DFT results

La₂NiN₂ (space group I4/mmm, no. 139), neutral vacant Ni site, 25-atom simulation cell, with respect to the elemental phases; r²SCAN; E_form: 1.3 eV
AgCu5P (space group P4/mmm), neutral Cu vacancy (12-fold site), 28-atom cell, from the pure elements; PBEsol; E_form: 1.0 eV
La5In2As (space group I4/mcm), neutral La vacancy (14-fold site), 32-atom cell, from the pure elements; r²SCAN+SOC (remark: doubtful: it includes the strain energy of another functional's geometry); E_form: 1.4 eV
Mg₄Au₃Cu (space group R-3m, no. 166), neutral vacant Au site (8-fold site), 32-atom simulation cell, with respect to the elemental phases; r²SCAN; E_form: 1.0 eV
BaGaSbF (space group P4/nmm, no. 129), neutral vacant F site, 32-atom simulation cell, with respect to the elemental phases; HSE06 (remark: doubtful: it includes the strain energy of another functional's geometry); E_form: 6.0 eV
CaNi3O4 (space group Pm-3n), neutral Ni vacancy, 32-atom cell, from the pure elements; PBEsol (remark: doubtful); E_form: 1.7 eV
Mg₇Au₂In (space group I4/mmm, no. 139), neutral vacant Mg site (2-fold site), 50-atom simulation cell, with respect to the elemental phases; PBEsol (remark: doubtful: a label or description may not fit the structure that was computed); E_form: 1.2 eV
Hf₄Al₃ (space group Cmmm, no. 65), neutral vacant Hf site (15-fold site), aluminum-rich, 28 atoms/cell; PET-OMAD-S (machine-learned potential); E_form: 2.7 eV